Q: What does DFT-r2SCAN give for Bi4Ta2O11 (space group P-1)?
A: The mean Bader charge (Bi) is 1.98 e, the mean Bader charge (Ta) is 3.04 e and the mean Bader charge (O) is -1.27 e.

Q: What does DFT-r2SCAN give for RuPt2Sn4 (space group R-3m)?
A: The mean interband ε2 from 800 to 2500 nm is 29.

Q: What does DFT-r2SCAN give for Rb2OsO2F4 (space group C2/m)?
A: The distance to the next valence band is 2.13 eV.

Task: estimate the DFT-r2SCAN result for CaIn4Ga2 (space group Cmmm).
Answer: nearest neighbours (Ga–Ga) 2.44 Å, nearest neighbours (In–Ga) 2.86 Å and nearest neighbours (Ca–Ga) 3.45 Å

Task: estimate the r2SCAN+rVV10 result for Na3Ca3AlSb4 (space group P63mc).
Answer: bulk over shear modulus 1.86, longitudinal sound speed 4.01 km/s, transverse sound speed 2.25 km/s, mean sound speed 2.50 km/s, Debye temperature 240 K and minimum lattice thermal conductivity 0.49 W/(m K)

Task: estimate the r2SCAN+rVV10 result for Zr2SbSe2 (space group R-3m).
Answer: calculated band gap 0.00 eV

Task: estimate the r2SCAN shifted to the HSE06 gap result for BiCu5S4 (space group Pmmn).
Answer: refractive index at long wavelengths 4.00, electronic permittivity 16.0, refractive index at 589 nm 3.67, birefringence at long wavelengths 0.415, birefringence at 589 nm 0.374 and onset of direct absorption at 1 per μm 0.72 eV

Task: estimate the DFT-r2SCAN result for GdYV2O8 (space group I-4m2).
Answer: calculated least direct gap 3.33 eV

Q: What does DFT-r2SCAN give for Co3Sn2Se2 (space group R-3m)?
A: The mean interband ε2 from 800 to 2500 nm is 20.

Q: What does DFT-r2SCAN give for alpha-RhBi2?
A: The interband ε2 (0.5 eV) is 44, the interband ε2 (0.75 eV) is 42, the interband ε2 (1 eV) is 36, the interband ε2 (1.25 eV) is 30, the interband ε2 (1.5 eV) is 28 and the interband ε2 (2 eV) is 30.

Task: estimate the r2SCAN shifted to the HSE06 gap result for ZnH4C4O4 (space group C2/c).
Answer: refractive index at 589 nm (at 24° from c) 1.51, refractive index at 589 nm (along b) 1.60 and refractive index at 589 nm (at 36° from a) 1.67

Task: estimate the r2SCAN+rVV10 result for C18H30O24Zn3 (space group C2).
Answer: formation energy -0.88 eV per atom

Q: What does r2SCAN+U give for ZnFeGe2O6 (space group C2/c)?
A: The log moment slope with log volume is 0.02 and the hydrostatic bulk modulus is 97.4 GPa.

Task: estimate the DFT-r2SCAN result for FeIr5Al6 (space group Cmmm).
Answer: unscreened plasma energy of free electrons 4.99 eV, least unscreened plasma energy over polarisations 4.93 eV, lowest plasmon 23.97 eV, sunlight absorbed by an opaque piece 50 %, daylight through a 10 nm film 33 % and width of hyperbolic range 0.00 eV

Q: What does r2SCAN+U give for Mn2ScO4 (space group Imma)?
A: The volume is 11.8 Å³ per atom.

Task: estimate the DFT-r2SCAN result for Ta2FeCoRh2Zn2 (space group P-4m2).
Answer: magnetisation 0.025 T and spin polarisation at Fermi level 4 %